Computed values

crystal	symmetry	case	functional	remark	result
gas-phase dissociation MoCl5(py)⁺ → MoCl5⁺ + pyridine	-	py: pyridine	ωB97M-V//ωB97X-D3(BJ)	not checked against measurements; far from the other functionals	dissociation energy at 0 K 1.85 eV
ZnInGaO4	R3m	Ti on In's site, ordered model, charge +1, no free-carrier scattering, 1e20 defects/cm³	PBEsol (partly with r2SCAN force constants) + T-matrix and Boltzmann transport	the same calculation in r2SCAN missed its lab check on dopants that give free carriers; the defect's scattering is probably a little low; the real, disordered material conducts heat much less well	lattice thermal conductivity along the c axis at 300 K 15.4 W/(m K)
Si	Fd-3m	interstitial W at the Frank partial of vacancy type, Burgers vector 1/3⟨111⟩, line along ⟨110⟩, fault plane (111), core structure: 5/7 ring, with every atom fourfold, one defect per 15.4 Å of line	r²SCAN	this method missed its lab check	defect–dislocation binding energy for q = 0, positive for attraction 1.53 eV; defect–dislocation binding energy for q = +1, positive for attraction 1.41 eV
alpha-quartz SiO2	P3221	Hf on Si's site next to interstitial Cu, charge 0, spin 1/2, about C1 symmetry, nucleus: O with 2 Si at 1.63 to 1.64 Å and 1 Cu at 2.17 Å, 2.17 Å from the atom with the most spin	PBEsol on HSE06 geometries	this charge is never the stable one	¹⁷O isotropic hyperfine coupling constant -34.0 MHz; ¹⁷O anisotropic hfi parameter (A∥ − a)/2 -2.56 MHz; CQ(¹⁷O) -4.80 MHz; Voronoi spin population of the atom 0.024 electrons
copper	Fm-3m, #225	P adatom on the (111) surface, surface: vicinal (332) (unreconstructed), step: B (close-packed, triangular microfacet), terrace width: 11.7 Å, coverage: 1 P/7.6 Å of step, adsorption site: mid-terrace, coordination: 4 Cu_terrace	PBEsol	converged only to about 0.04 eV	change in work function (Φ − Φ_clean) 0.16 eV
saddle-point configuration for an inward F hop at the Si-terminated IrSi(011) surface	-	axes b < a < c, the most weakly bound atom of an adsorbed layer of 5.1 F atoms/nm² (4 per cell), with the others left on the surface, between its most stable site on the surface and that up to 2.15 Å deep	rev-vdW-DF2	-	maximum host displacement Δr_max due to all F atoms in the cell 1.71 Å; host deformation energy E_def (per cell, all F atoms combined) 2.88 eV
o-hafnium oxide	Pca2_1, #29	Si(Hf)–Ta(Hf) center, charge -2, spin 1/2, about C1 symmetry, nucleus: Hf with 7 O at 2.01 to 2.38 Å, 3.36 Å from the atom with the most spin	PBEsol on HSE06 geometries	hardly checked against measurements for such a metal; the electron may be partly the host's own; the isotropic part lacks core polarization	Hf-177 isotropic HFCC 8.38 MHz; ¹⁷⁷Hf anisotropic hyperfine parameter b (A∥ = a + 2b) 0.26 MHz
third intermediate, aqueous hydrolysis of Si-O in Si(OH)F2-OSiH3 (cluster model of SiO2)	-	1 further explicit water, in pure water, associative path; at this point: adduct	B3LYP-D4/C-PCM	-	interatomic distance r(Si-O) for the bond to the departing group 1.897 Å
wurtzite aluminum nitride	-	Zn(Al) center, charge 0, spin 1/2, about C3v symmetry, nucleus: Al with 4 N at 1.89 to 1.90 Å, 2.89 Å from the atom with the most spin	PBEsol on HSE06 geometries	the isotropic part lacks core polarization	²⁷Al Fermi contact coupling A_iso 4.27 MHz; ²⁷Al anisotropic hyperfine constant b (A∥ = a + 2b) 0.37 MHz
non-crystalline In–Ga–Zn oxide with [In]:[Ga]:[Zn] = 3:2:1	-	O atom (neighbours Ga at 1.86 Å (which has 4 O), In at 2.11 Å (5 O), In at 2.20 Å (6 O)), no defects, quench #5, broadening = 1 eV, energy calibrated to expt. ZnO peak	r2SCAN with half a core hole	such values missed their lab check; a learned potential made the glass	oxygen K-edge XAS onset (0.25 Mb cross-section threshold) 531.77 eV; intensity-weighted mean energy of the O K-edge absorption (528–548 eV) 538.46 eV; energy of the 1st of 4 peaks in the oxygen K-edge X-ray absorption spectrum 534.2 eV; energy position of oxygen K-edge XANES peak 2 of 4 536.8 eV; hν at O K-edge XAS peak 3 of 4 541.6 eV; location of the 4th of 4 maxima in the O K-edge absorption cross-section 544.0 eV
(0001)-oriented β-Si3N4 with surface concentrations of 6.0 × 10¹⁴ NH2/cm² and 6.0 × 10¹⁴ NH/cm²	-	N atom (in a molecule with no bond to the surface; bonded to 2 C and Zr; accepting an H bond from N; one of 3 alike) of intact adsorbed ZrCp(NMe2)3, surface coverage 0.67 nm⁻²	r2SCAN on r2SCAN+rVV10 geometries	-	N Bader charge (ground state) -1.29 e; q_Bader(N) with the core hole (hole charge included) -1.21 e; screening electrons gained by the adsorbate with the core hole (Bader count, which overstates charge transfer) 0.06
bixbyite indium oxide	Ia-3, #206	F(O)–V(In) center, 6-fold O-coordinated In site, mean distance 2.19 Å, total magnetic moment 1 μB for q = +1 and 0 μB for q = 0	HISS	one charge is never the lowest (negative U); such values missed their lab check	vertical optical transition energy for electron ionization at q = 0 2.78 eV
S3 Se1 Zn4	P-43m, #215	Te(S) center, atomically ordered alloy	r²SCAN	-	N_unpaired (q = +1) 1; N_unpaired (q = 0) 0.0
Mg_3 supported on single-layer h-BN	-	not reacted with the substrate	PBEsol	the same calculation in r2SCAN+rVV10 missed its lab check	energy change on going from the flat-lying to the heaped or upright form 0.08 eV
O vacancy with 2 N in place of 2 O beside it near the interface of monoclinic HfO2(001) on amorphous SiO2	-	at a depth of 0.7 Å in monoclinic HfO2 from interface 1	TASK	one site in one model; the defect moves or rebonds away from this site; includes a wider rearrangement of the stack; the same calculation in HSE06 missed its lab check	(-1/-2) charge transition level above the VBM of monoclinic HfO2 4.56 eV
hexagonal La2O3	P-3m1	Ge on La's site next to a vacancy of La, charge -1, spin 1/2, about C1 symmetry, nucleus: O with 4 La at 2.37 to 2.48 Å, 2.78 Å from the atom with the most spin	r2SCAN on HSE06 geometries	this charge is never the stable one; in a test radical the isotropic part was over 25% off the all-electron value	¹⁷O isotropic hyperfine coupling constant -12.0 MHz; ¹⁷O anisotropic hfi parameter (A∥ − a)/2 -12.2 MHz
zinc-blende GaAs	F-43m	N on As's site next to S on As's site, charge 0, spin 1/2, about Cs symmetry, nucleus: Ga with 1 S at 2.42 Å and 3 As at 2.44 to 2.45 Å, 4.46 Å from the atom with the most spin	HSE06	this charge is never the stable one; probably depends on the cell's size	Voronoi spin population of the atom 0.029 electrons; s-projected spin magnetization within the atom's PAW sphere 0.011 electrons; integrated p spin density inside the atomic PAW sphere 0.012 electrons; d contribution to the site's PAW-sphere spin magnetisation 0.002 electrons
a Ga vacancy with added 2 H near the interface of pseudomorphic Al0.25Ga0.75N on GaN(0001)	-	4.2 Å into the Al0.25Ga0.75N from interface 1, the Ga face, (0001), of GaN against Al0.25Ga0.75N	HSE06	one site in one model; the defect moves or rebonds away from this site; a broken-symmetry spin state; not checked against measurements	binding energy (positive if bound) relative to 2 separate atoms of interstitial H 5.0 Å into the Al0.25Ga0.75N (Fermi level at the VBM of GaN) 1.76 eV
monoclinic ZrO2	P21/c	Hf on Zr's site next to interstitial H, charge +1, atom: Zr with 7 O at 2.04 to 2.25 Å, 2.7 Å from the defect	PBEsol ΔSCF on r2SCAN geometries	such values missed their lab check, which had only other elements	ΔEB(Zr 3d) relative to the perfect crystal 0.34 eV
bare wurtzite ZnO(10-10) surface	-	C atom (in C4H10AlO; bonded to 3 H and C; one of 2 alike) of the adsorbed product of the step AlMe2(OiPr) → AlMe(OiPr)* + Me*, surface coverage 0.75 nm⁻²	PBEsol ΔSCF on r2SCAN+rVV10 geometries	not checked against measurements; the product may have lower forms	C 1s core-level shift with respect to C bound to 3 H and one C in gas-phase dimethylaluminum isopropoxide (DMAI) -0.57 eV
H_O in a-InGeO (In:Ge = 5:1)	-	mean over 7 sites with 4 In around the site, Fermi level at the conduction band minimum, against ½O2 and ½H2	HSE06	a learned potential made the glass; not checked against measurements; some of its traps are shallow in r2SCAN, and may ionise in a larger cell	charged-state formation energy (q = -1) 4.81 eV
elementary step Ta(CH3)3Cl2* → Ta(CH3)3Cl* + Cl* on the Cl-precovered (7.2 per nm²) Al-terminated Al3Ta(110) surface	-	A = 1.4 nm²	rev-vdW-DF2	this method missed its lab check on clean surfaces' barriers; the surface itself rearranges; the layer rearranges into a lower form than its reference; the layer has a lower arrangement that the search missed; the barrier may be far too high, as the path may not begin at the reactant's lowest pose; counts from the reactant's rearranged layer; may include a further rebuilding of the surface; only an estimate, as no saddle converged	Ea from the adsorbed reactant 1.76 eV
amorphous In-Zn oxide (In:Zn = 1:5)	-	Zn atom (neighbours O at 1.90, 1.91 and 2.00 Å; nearest metal Zn at 3.03 Å; 2.76 Å from the defect) at an O vacancy (charge +2; the missing O was bonded to 3 In and 1 Zn; nearest metals In at 2.3 Å, In at 2.4 Å, In at 2.7 Å, Zn at 2.8 Å and Zn at 3.2 Å)	r2SCAN ΔSCF	not checked against measurements; a learned potential made the glass; without the cell's charged background, about 0.2 eV higher per unit of positive charge	Zn 2p chemical shift in binding energy, referenced to the average of all Zn sites in the defect-free film 0.95 eV
corundum (alumina)	-	Cl(O)–La(Al) center, charge 0, spin 1/2, about C1 symmetry, nucleus: O with 3 Al at 1.82 to 1.86 Å and 1 La at 2.17 Å, 2.17 Å from the atom with the most spin	HSE06	this charge is never the stable one	integrated p spin density inside the atomic PAW sphere 0.023 electrons